Compound & System & Theory & Remark & Result \\
\hline
an extra Na atom in amorphous Ni50Ta50 & relaxed from the largest voids, mean over sites & r²SCAN & this method missed its lab check; a learned potential made the glass; single hops understate the barrier to diffusion & barrier of the easiest single hop 1.77 eV \\
an extra Hf atom in amorphous Ta50C25N25 & relaxed from the largest voids, mean over sites & RPBE on r2SCAN geometries & the same calculation in r2SCAN missed its lab check; a learned potential made the glass; some hops end in hardly any well; single hops understate the barrier to diffusion & barrier of the easiest single hop 2.32 eV; solution energy at the easiest hop's saddle (against bulk Hf) 1.45 eV \\
additional platinum atom in the amorphous Ta$_4$N matrix & seeded in the largest open-volume sites and relaxed, site-averaged & r²SCAN & this method missed its lab check; a learned potential made the glass; single hops understate the barrier to diffusion & barrier of the easiest single hop 2.60 eV; solution energy at the easiest hop's saddle (against bulk Pt) 0.83 eV \\
an extra Ga atom in amorphous Mo2C & relaxed from the largest voids, mean over sites & PBEsol on r2SCAN geometries & the same calculation in r2SCAN missed its lab check; a learned potential made the glass; single hops understate the barrier to diffusion & barrier of the easiest single hop 1.47 eV; solution energy at the easiest hop's saddle (against bulk Ga) 2.53 eV \\
an extra Be atom in amorphous Ta50C25N25 & relaxed from the largest voids, mean over sites & r²SCAN & this method missed its lab check; a learned potential made the glass; the glass settled further at some sites; single hops understate the barrier to diffusion & barrier of the easiest single hop 1.30 eV \\
additional hafnium atom in the amorphous TiB$_2$ matrix & seeded in the largest open-volume sites and relaxed, site-averaged & r²SCAN & this method missed its lab check; a learned potential made the glass; the glass settled further at some sites; other atoms move most in some hops; single hops understate the barrier to diffusion & barrier of the easiest single hop 2.27 eV; solution energy at the easiest hop's saddle (against bulk Hf) 1.93 eV \\
an extra La atom in amorphous TiB2 & relaxed from the largest voids, mean over sites & r²SCAN & this method missed its lab check; a learned potential made the glass; other atoms move most in some hops; single hops understate the barrier to diffusion & barrier of the easiest single hop 3.34 eV; solution energy at the easiest hop's saddle (against bulk La) 4.30 eV \\